Simulation summary

Co₂RuSc₃Sn₃ (No. 189) by GGA-PBEsol → net magnetic moment 0.02 μB per atom
PaCl₄ (protactinium tetrachloride) (No. 141), (001) surface plane, slab thickness = 13.1 Å by r²SCAN → net magnetic moment 0.20 μB per atom
MnNSiY (No. 129) by HSE → net magnetic moment 0.56 μB per atom
Cl₄GeMn (No. 12), atomically thin sheet, 2-layer slab by MS0 → net magnetic moment 0.83 μB per atom
AsNpTe (No. 129) by LDA+SOC → net magnetic moment 1.01 μB per atom
Mn3GeC (I4/mcm) by GGA-PBEsol (remark: doubtful) → net magnetic moment 0.18 μB per atom
Se₄SnV (No. 10) by HSEsol → net magnetic moment 0.15 μB per atom
Al₅CoCu₂Rh₂ (No. 38), (010) surface plane, slab thickness = 6.3 Å by EV93 → net magnetic moment 0.01 μB per atom
InPt₂Pu₂ (No. 127), (100) surface plane, slab thickness = 11.3 Å by optB86b-vdW (remark: not the ground state) → net magnetic moment 2.10 μB per atom
Co₄Ga₃Ta (No. 139), (100) surface plane, slab thickness = 10.2 Å by r2SCAN+rVV10 → net magnetic moment 0.39 μB per atom
Ni₅Pd (No. 187), (11-20) surface plane, slab thickness = 6.3 Å by HSE → net magnetic moment 0.78 μB per atom
Cl₅NiRb₂ (No. 107), (100) surface plane, slab thickness = 14.1 Å by r2SCAN+rVV10 → net magnetic moment 0.12 μB per atom